DFT results

With rev-vdW-DF2, we obtain for KB3O5 in P21/c a volume of 12 Å³/atom.